| Formula | Case | Functional | Remark | Result |
|---|---|---|---|---|
| beta-Si₃N₄ | Sn-for-Si substitution, neutral defects, 1 × 10²⁰ cm⁻³, directionally averaged | r2SCAN + T-matrix and Boltzmann transport | this method missed its lab check; may not be converged in the phonon mesh; this method makes the pure crystal's conductivity far too high | κph at T = 200 K 91.8 W/m·K; κph at T = 400 K 56.1 W/m·K; κph at T = 600 K 41.6 W/m·K |
| TiI4 adsorbed on Si-terminated C49-TiSi2(021) (axes a < c < b) | - | detailed balance with unit sticking on optB88-vdW//rev-vdW-DF2 | the same calculation in rev-vdW-DF2 missed its lab check on binding energies; the surface itself rearranges | log10 of the desorption rate constant in s⁻¹ at 200 °C -1.8; log10 of the desorption rate constant in s⁻¹ at 300 °C 1.6; log10 of the desorption rate constant in s⁻¹ at 400 °C 3.9 |
| a-SiCN:H with 39 at.% H (modeled as Si₃₆N₂₂C₂₈H₅₄) | reaction Si-N + H2 → Si-H + H-N of one molecule with one Si-N bond, a single 1.78 Å bond taken as typical, Si under attack has 3 Si–N and 1 Si–C bonds, leaving N bridges 3 Si with angles of 120° and 125° to the attacked bond | rev-vdW-DF2 on r2SCAN+rVV10 geometries | barely checked against measurements; the glass is a bond-switching model; other bonds change too; probably about 0.2 eV too low, to judge by coupled cluster on molecules; the highest of 3 saddles; a higher saddle may lie on the way | ΔE‡ (relative to the separated gas molecule and glass) 2.22 eV; activation energy relative to the molecule's lowest-energy state next to the bond 2.29 eV |
| the product complex of the gas-phase abstraction WCl5 + SiCl3 → WCl4 + SiCl4 | triplet | ωB97M-V//ωB97X-D3(BJ) | not checked against measurements; strong spin-orbit coupling is left out | ΔH_298 with respect to the isolated reactants -231.9 kJ mol⁻¹ |
| Si | Te-vacancy complex, charge -1, spin 1/2, about Cs symmetry, nucleus: Te with 3 Si at 2.62 to 2.64 Å, part of the defect, 3.32 Å from the atom with the most spin | DD-PBE0 on HSE06 geometries | the isotropic part lacks core polarization | isotropic ¹²⁵Te hyperfine coupling a 71.5 MHz; axial ¹²⁵Te hyperfine coupling b (A∥ = a + 2b) 5.44 MHz |
| CH3CCCCH adsorbed on Mo(110) | - | RPBE//rev-vdW-DF2 | the same calculation in rev-vdW-DF2 missed its lab check | ΔE_ads (negative for stable adsorption) -4.19 eV; E_form using CH₄ gas and H₂ gas as references 5.22 eV |
| surface reaction SiI₂N(C(CH₃)(NCH₃))(CH₃)(ads) → SiIN(C(CH₃)(NCH₃))(CH₃)(ads) + I(ads) on CoSi(100) (Co/Si termination) | - | harmonic transition-state theory on RPBE//rev-vdW-DF2 | an adsorbate has partly split; close to its periodic image, so may depend on the cell's size; the saddle has no imaginary mode on a rigid slab | lg(k_rev/s⁻¹) at 300 °C, site-normalised, unit coverages 5.0 |
| amorphous InGaZnO₄ quenched at 3 K/ps | Zn atom (bonded to 4 O at 1.88 to 2.00 Å), undefected host, quenched structure no. 8 | HSE06 on r2SCAN geometries | such values missed their lab check; a learned potential made the glass | zinc-67 quadrupolar coupling C_Q -19.4 MHz |
| gaseous MoMe3 | name: trimethylmolybdenum | ωB97M-V without VV10//ωB97X-D3(BJ) | - | μ 0.89 D |
| gas-phase WBr₅ + CH₃ → WBr₄ + CH₃Br abstraction transition state | reaction in the triplet state | ωB97X-D3(BJ) | - | modulus of the imaginary frequency ω‡ 258 1/cm; Σq_Hirshfeld (atoms of reactant 1) -0.03 e; integrated spin density on the atoms of reactant 1 1.18 |
| pseudomorphic platinum on rhodium (111) | - | rev-vdW-DF2 | the same calculation in r2SCAN+rVV10 missed its lab check on wetting | energy per atom to add ML 1, referenced to strain-free bulk metal (negative if wetting) -0.36 eV; layer 2 addition energy per atom, relative to the equilibrium bulk metal 0.05 eV; layer 3 addition energy per atom, relative to the equilibrium bulk metal 0.07 eV; Δγ for the first monolayer, bulk-metal reference -0.92 J m⁻²; ΔE_bury per atom (first ML beneath one substrate layer) 0.45 eV |
| Ge | Se substitutional, neutral, defect concentration 1 × 10²⁰ cm⁻³ | r2SCAN + T-matrix and Boltzmann transport | this method missed its lab check; rough, as its electronic state depends on the k-points; sensitive to a small gap between the defect's levels | decrease in the lattice contribution to the thermal conductivity at 300 K 41 %; additional thermal resistivity at 300 K 12 m K/kW |
| gas-phase reaction InH₃(AsH₃)⁻ → InH₃⁻ + AsH₃ | - | ωB97M-V//ωB97X-D3(BJ) | not checked against measurements | ΔE of dissociation at 0 K 0.05 eV |
| amorphous In-Ga-Zn-O (In:Ga:Zn = 2:2:1) | O atom (bonded to 2 Ga and 1 Zn; 2.74 Å from the defect) at interstitial H (charge -1; as H on metal; nearest metals Zn at 1.6 Å, In at 1.9 Å, In at 3.0 Å, Zn at 3.3 Å and Zn at 3.3 Å) | r2SCAN | such values missed their lab check; a learned potential made the glass; usually not the lowest form at this charge; includes a lasting rearrangement of the glass | ¹⁷O quadrupole coupling constant (C_Q) 5.55 MHz; asymmetry ηQ of the quadrupole coupling tensor 0.43 |
| SiF₃* on Si-terminated t-MoSi₂(112) | - | rev-vdW-DF2 | this method missed its lab check | formation energy w.r.t. HF(g) + SiH₄(g) + H₂(g) -4.62 eV |
| amorphous In-Ga-Zn-O (In:Ga:Zn = 2:3:1) | O atom (bonded to 3 Ga at 1.85 to 1.90 Å) (the higher in coupling of 2 such), undefected host, quenched structure no. 1 | HSE06 on r2SCAN geometries | such values missed their lab check; a learned potential made the glass | ¹⁷O quadrupole coupling constant (C_Q) 6.32 MHz |
| Au adatom on freestanding 1H-MoS₂ (monolayer) with one Mo atom substituted by Re | - | RPBE on r2SCAN+rVV10 geometries | the same calculation in r2SCAN+rVV10 missed its lab check | −ΔE_ads at the most stable site, relative to the free atom 0.88 eV; energy at the penetration transition state, referenced to the free atom 5.33 eV; energy at the most stable site relative to an adatom on the pristine sheet -0.55 eV; energy relative to an adatom on the pristine sheet at the transition state for passing through 5.66 eV |
| Cu₂O(100) with 5.6 bridging OH per 100 Å² (model for the native oxide on copper) | reaction HfCl4 → HfCl3* + Cl* at a full inhibitor layer of bis(dimethylamino)dimethylsilane (bound by SiMe2(NMe2)2 + H* → SiC4H12N* + C2H7N; 1.4 per nm²), 1.43 nm² surface unit cell | optB88-vdW//r2SCAN+rVV10 | not checked against measurements; in the adsorbed product the ligand only bridges to the surface | reaction energy with the products still adsorbed, referenced to the separated reactants -1.24 eV |
| conversion of one adsorbed N₂H₄ to 2 adsorbed NH₂ species on the ruthenium (0001) surface precovered by NH at an areal density of 5.9 per nm² | 1.02 nm² surface supercell | r2SCAN+rVV10//rev-vdW-DF2 | the same calculation in rev-vdW-DF2 missed its lab check on clean surfaces' barriers | ETS − EIS, with the adsorbed reactant as initial state 0.39 eV; coverage-induced shift of the transition-state energy from its clean-surface value, both relative to the gas phase 0.51 eV |
| RhH(PF₃)₄/AlH(CH₃)₂ thermal ALD of RhAl (RhH(PF₃)₄ dosed first) on Al/Rh-terminated RhAl(110) | doses: 10 Pa for 2 s then 100 Pa for 10 s, with 5 s purges | a mean-field microkinetic model on optB88-vdW//rev-vdW-DF2 (worse than guessing on published processes) | this model missed its lab check; growth from the precursor alone may be false; saturation is unsure, as dense layers rebuild the surface; no growth of RhAl, with solid C favoured; that may be false, as this functional puts deposition too far uphill | net areal density of Al atoms added per cycle at 100 °C 0.00 atoms/nm²; net areal density of Rh atoms added per cycle at 100 °C 0.00 atoms/nm² |
| pristine a-HfO₂ after substitution of S for 5.0 O/nm² | surface unit cell of 1.20 nm² | HSE06//r2SCAN+rVV10 | a rebuilt layer, which a real surface needn't reach; one patch of a glass that a learned potential made | HOMO level of the slab's upper half relative to vacuum -7.53 eV; conduction band minimum of the slab's upper half relative to vacuum -3.40 eV |
| a-Si₂N₂O with NH₂, OH and NH surface densities of 1.7, 3.4 and 3.4 nm⁻² | reaction N-H* + Si2H6 → N-SiH3* + SiH4, in-plane cell area 1.18 nm², pressure of the gas 10 Pa | transition-state theory on r2SCAN+rVV10 | this method missed its lab check on sticking probabilities; its edge-sharing tetrahedra may be unusually reactive; one patch of a glass that a learned potential made; the slab has a lower form; with estimated vibrations | log10 of the prefactor of the reaction from the adsorbed state in s⁻¹ at 250 °C 12.0; base-10 logarithm of the unimolecular rate constant from the adsorbed state in s⁻¹ at 250 °C -4.3 |
| conversion of Si₂H₆* + Cl* to SiH₃SiH₂* + HCl* on the Si-terminated (011) slab of RhSi in the MnP structure (unit cell with b < a < c) | - | rev-vdW-DF2 | this method missed its lab check; a lower minimum lies just before the saddle; further bonds break past the saddle | ΔE‡ from the separately adsorbed reactants 1.05 eV |
| slab model of the cubic ZrO₂ (111) surface (Fm-3m, free-standing, 3 cation layers) | symmetry-restricted, without adsorbates | r2SCAN+rVV10 | not checked against measurements; keeps its phase only while its symmetry is held | cation interlayer distance d_1,2, counted from the surface and averaged over the two sides of the slab 2.897 angstrom |